Simulation summary

CHGNet 0.3.0 (machine-learned potential) gives the chromium platinum oxide CrPtO$_2$ (space group C2/m) ((010) biaxial strain, ε = +1%) (remark: doubtful) an E$_{strained}$ − E$_{unstrained}$ of 1.473 meV per atom and an average in-plane stress (tensile positive) of 1.936 GPa.